First-principles data

r2SCAN meta-GGA gives an In atom (bonded to 5 O; 2.83 Å from the defect) at interstitial H (charge -1; as H on metal; nearest metals Ga at 1.7 Å, In at 2.3 Å, Ga at 2.5 Å, In at 2.8 Å and In at 3.1 Å) in amorphous In-Ga-O with In:Ga = 1:5 (remark: such values missed their lab check, which had only other elements; a learned potential made the glass; usually not the lowest form at this charge) a ¹¹⁵In C_Q of 320 MHz and an asymmetry parameter η of the electric field gradient tensor of 0.29.

r2SCAN+rVV10 predicts that a Cl atom (bonded to Si) of intact adsorbed SiCl4 on hydroxyl-covered monoclinic HfO2(-111) with OH densities of 2.3 nm⁻² (terminal) and 2.3 nm⁻² (bridging) (areal coverage of 0.76 per square nanometer) (remark: at best metastable, as a reacted form is lower) has a length of the Cl–Si bond of 2.04 angstrom and a height above the topmost non-hydrogen atom of the adsorbate-free surface of 3.3 angstrom.

HSE06-D3(BJ)//r2SCAN+rVV10 gives the reaction [C5H7O2]* + Ru(EtCp)2 → EtCp* + [C5H7O2]Ru(EtCp)* (Ru(EtCp)2 = bis(ethylcyclopentadienyl)ruthenium) at a full inhibitor layer of acetylacetone (enol) (bound by Hacac + OH* → C5H7O2* + H2O; 3.1 per nm²) on amorphous Ta2O5 with 4.7 OH per nm² (1.27 nm² cell) (remark: not checked against measurements; one patch of a glass that a learned potential made; the slab has a lower form) a ΔE, separated reactants → adsorbed products of 2.70 eV.

rev-vdW-DF2 gives an adlayer of Cp on Ru/Si-terminated CsCl-type RuSi(110) (surface cell area 0.97 nm²) a φ (coverage 1.0 nm⁻²) of 4.32 eV, a mean Bader partial charge summed over each adsorbate, at 1.0 adsorbates per square nanometer of -0.69 e, a φ (coverage 2.1 nm⁻²) of 3.91 eV, a mean Bader partial charge summed over each adsorbate, at 2.1 adsorbates per square nanometer of -0.77 e, a φ (coverage 3.1 nm⁻²) of 4.18 eV and a mean Bader partial charge summed over each adsorbate, at 3.1 adsorbates per square nanometer of -0.62 e.

r2SCAN ΔSCF on r2SCAN+rVV10 geometries predicts that a Si atom (in C3H9Si; bonded to 3 C, and to 3 W of the surface) of the adsorbed product of the step SiMe3(NMe2) → SiMe3* + NMe2* on pristine W(110) (areal coverage of 0.88 per square nanometer) (remark: not checked against measurements; the product may have lower forms) has a core-level Si 2p3/2 binding-energy shift (relative to Si bonded to N and 3 C in gaseous SiMe3(NMe2), after adding the adsorbate-free surface's work function) of -1.03 eV, an initial-state part of the Si 2p3/2 shift (relative to Si bonded to N and 3 C in gaseous SiMe3(NMe2), after adding the adsorbate-free surface's work function) of 1.72 eV and a final-state (screening) part of the Si 2p3/2 shift (relative to Si bonded to N and 3 C in gaseous SiMe3(NMe2), after adding the adsorbate-free surface's work function) of -2.75 eV.

optB88-vdW//rev-vdW-DF2 gives TiI4* dissociation to TiI3* + I* on the (110) face of the γ phase of TiAl, Al-terminated (remark: the same calculation in rev-vdW-DF2 missed its lab check; DFT didn't follow the whole path) an E_a,app (from the gas-phase reactant) of -0.95 eV.

r2SCAN+rVV10 predicts that GaN (wurtzite), Lu content 16.7% of cation sites ((0001)-oriented film at -1% epitaxial strain, biaxial, one Ga40Lu8N48 special quasirandom structure, uniform switching through the hexagonal layered (h-BN-type) phase) has a volume per cation site (TS) of 23.52 Å^3, a ratio of lattice constants c/a at the transition state of 1.608 and a calculated VBM–CBM gap (at the transition state) of 2.2 eV.

HSE06 on r2SCAN geometries gives a Ga atom (neighbours O at 1.84, 1.85, 1.88 and 1.89 Å; nearest metal Ga at 3.14 Å; 4.55 Å from the defect) at an O vacancy (charge +1; the missing O was bonded to 1 In and 1 Ga; nearest metals Ga at 1.9 Å, In at 1.9 Å, Ga at 2.7 Å, Zn at 3.0 Å and Ga at 3.6 Å) in amorphous indium gallium zinc oxide with an atomic ratio of In:Ga:Zn = 1:4:1 (remark: a learned potential made the glass; this form is never the stable one in HSE06) an atomic s spin population ρ_s in the PAW sphere of 0.002 electrons, a p-orbital spin population in the atom's PAW sphere of 0.002 electrons and a spin-up minus spin-down d occupation in the atom's PAW sphere of 0.001 electrons.

RPBE//r2SCAN+rVV10 predicts that an inhibitor layer of butanoic acid (bound by nPrCOOH → C4H7O2* + ½ H2) on bare Ru(0001) surface (1.57 nm² supercell) (remark: r2SCAN+rVV10 missed its lab check on layers' densities and losses) has a saturation density of molecules, until sites are exhausted or further molecules bind over 1.3 eV more weakly than the first of 5.7 molecules per nm².

a collision-limit estimate on PBE0-D3(BJ) with Lindemann falloff predicts that the gas-phase reaction Al(CH3CH(CH3)O)(N(CH3)2)2 → Al(CH3CH(CH3)O)(N(CH3)2) + N(CH3)2 (remark: not checked against measurements) has an upper bound on the rate constant as log10(k/s⁻¹), 300 °C, 100 Pa N2 of -12.6.

transition-state theory on HSE06-D3(BJ)//r2SCAN+rVV10 gives the reaction [C4H7O2]* + Hf(NMe2)4 → NMe2* + [C4H7O2]Hf(NMe2)3 (Hf(NMe2)4 = tetrakis(dimethylamido)hafnium) at a full inhibitor layer of butanoic acid (bound by nPrCOOH + OH* → C4H7O2* + H2O; 3.4 per nm²) on amorphous SiO2 with 4.1 OH per nm² (1.45 nm² cell, gas at 10 Pa) (remark: not checked against measurements; an unconfirmed saddle; one patch of a glass that a learned potential made; the separated products may be too high; the slab has a lower form; with estimated vibrations) a log10 of the net turnover frequency in s⁻¹ at 150 °C, neglecting competing reactions of -15.6, a log10 of the net turnover frequency in s⁻¹ at 250 °C, neglecting competing reactions of -13.6 and a log10 of the net turnover frequency in s⁻¹ at 350 °C, neglecting competing reactions of -12.3.

r2SCAN meta-GGA gives a Zn atom (with a share of the trapped electrons; neighbours O at 1.96 and 2.01 Å; nearest metal Ga at 2.51 Å; 1.53 Å from the defect) at an O vacancy (charge 0; the missing O was bonded to 1 In, 2 Ga and 1 Zn; nearest metals Zn at 1.5 Å, Ga at 1.7 Å, Ga at 2.3 Å, In at 2.4 Å and Ga at 3.7 Å) in low-density amorphous InGaZnO4 (5.53 g/cm³) (remark: such values missed their lab check; a learned potential made the glass) a C_Q(⁶⁷Zn) of 33.9 MHz and an asymmetry parameter η of the electric field gradient tensor of 0.34.

ωB97M-V/SMD//B3LYP-D4 gives Si–C bond cleavage by aqueous HF2⁻ in the low-k organosilicate cluster model SiF3-CH3 (associative attack at 1 molar etchant, with 3 more water molecules included explicitly) (remark: this method missed its lab check; the change with temperature is unreliable) a Gibbs free energy barrier at 80 °C (largest rise from the reactants or any preceding minimum) of 118.0 kJ mol⁻¹ and a per-bond log10 TST rate (rate in s⁻¹) for 1 M etchant at T = 80 °C of -4.6.

RPBE gives a single Ru adatom on Ta(110) with Ga in a quarter of its top layer (remark: the same calculation in r2SCAN+rVV10 missed its lab check on metal adatoms; the added element's arrangement is assumed) an adsorption energy referenced to the isolated gas-phase atom (negative if bound) of -6.155 eV.

ωB97M-V/C-PCM//B3LYP-D4 gives the aqueous cleavage of the Si-Ge bond of Si(OSiH3)3-GeH3 (a cluster model of SiGe under its native oxide) by HF (associative attack at 1 molar etchant, with 3 more water molecules included explicitly) (remark: this method missed its lab check; in ωB97M-V/SMD it lies below a neighboring minimum, so is no barrier from that side) a G(TS3, H transfer) − G(isolated reactants) at 25 °C of 38.8 kJ mol⁻¹.

HSE06 hybrid DFT predicts that the O–vacancy complex (O_i–V_Si) in Si (silicon) (charge -1, spin 1/2, about C2v symmetry, nucleus: Si with 3 Si at 2.33 to 2.38 Å, with the most spin, mean of 2 alike) has a N↑ − N↓ in the atom's Voronoi cell of 0.279 electrons, a s contribution to the site's PAW-sphere spin magnetisation of 0.045 electrons, a p-orbital spin population in the atom's PAW sphere of 0.089 electrons and an atomic d spin population ρ_d (PAW sphere) of -0.001 electrons.

r2SCAN-D4//ωB97X-D3(BJ) gives the gas-phase dissociative electron attachment e⁻ + SnCl4(NHMe2) → SnCl4⁻ + HNMe2 (remark: not checked against measurements) a reaction threshold energy from thermochemistry at 0 K of -1.72 eV.

r2SCAN ΔSCF on r2SCAN+rVV10 geometries predicts that an Al atom (bonded to 3 H and N, and to 2 Ni and Si of the surface) of intact adsorbed AlH3(NMe3) on clean NiSi(010) (Pnma setting, b the shortest axis) (areal coverage of 0.89 per square nanometer) (remark: its lab check passed, but had no case like this; the thin slab distorts; the surface is metastable, as it has a lower form; its calibration, in a metal, may not carry over; at best metastable, as a reacted form is lower) has an Al 2p3/2 core-level binding energy relative to E_F (calibrated against one experimental peak) of 73.88 eV.

PBEsol on r2SCAN+rVV10 geometries gives a free-standing HfO2 slab (parent phase: polar orthorhombic Pca21, orientation: (001), cation layers: 6) (polar axis c, 1×2 cell, with 2 × (OH⁻ added on the positive face and H⁺ added on the negative face), doped with 1 La for Hf and 1 interstitial H per 52 Å² cell, dopants in the outermost cation layer at the polarization's negative face) (remark: not checked against measurements) an E_sol (from H2O and hexagonal La2O3, releasing m-HfO2) of -2.136 eV per La.

rev-vdW-DF2 predicts that the reaction Ir(EtCp)* → Ir(cyclo[C(CHCH3)CHCHCHCH])* + H* on Al/Ir-terminated IrAl(110) (remark: this method missed its lab check) has a reaction barrier measured from the adsorbed reactant of 0.61 eV.

HSE06 ΔSCF on r2SCAN geometries predicts that an In atom (with a share of the trapped electrons; neighbours O at 2.08, 2.09, 2.18 and 2.25 Å; nearest metal In at 3.03 Å; 5.25 Å from the defect) at interstitial H (charge -1; as a hydroxyl; nearest metals In at 2.6 Å, In at 2.6 Å, In at 2.8 Å, In at 2.9 Å and In at 3.0 Å) in amorphous indium gallium zinc oxide with an atomic ratio of In:Ga:Zn = 10:1:1 (remark: not checked against measurements; a learned potential made the glass; it may ionize in a larger cell; metals trap two of the electrons, and in HSE06 such forms are almost never as stable as charge +1; includes a lasting rearrangement of the glass; without the cell's charged background, about 0.2 eV higher per unit of positive charge) has an E_B(In 3d) − ⟨E_B(In 3d, defect-free film)⟩ of -0.16 eV.

ωB97M-V without VV10//ωB97X-D3(BJ) gives gaseous dmae (name: 2-dimethylaminoethoxyl radical) a total dipole moment of 2.21 D.

a collision-limit estimate on ωB97M-V//PBE0-D3(BJ) with Lindemann falloff predicts that the gas-phase reaction CH3CH(OH)CH2NCH2 → CH3CHOH + CH2NCH2 (remark: not checked against measurements) has an upper bound on the rate constant as log10(k/s⁻¹), 300 °C, 100 Pa N2 of -8.5.

RPBE predicts that the Zr vacancy on Al/Zr-terminated L12 Zr3Al(110) (ideal cut, lowest-energy termination) (remark: the same calculation in r2SCAN missed its lab check on pure metals' adatoms; its lowest form is Al vacancy plus Al on Zr's site; this ideal face wouldn't be stable in equilibrium) has a barrier height for migration along the [001] direction of 1.55 eV, a Q_∥ (E_f + E_m) for diffusion parallel to [001], stoichiometric crystal at 300 °C of 1.81 eV, a diffusion barrier along [001] measured from the lowest-energy metastable state on the pathway of 1.27 eV, a migration energy perpendicular to [001] of 2.07 eV, a diffusion activation energy Q = E_f + E_m across [001], stoichiometric crystal at 300 °C of 2.33 eV and a transition-state energy above the lowest-lying metastable state on the migration path across [001] of 1.79 eV.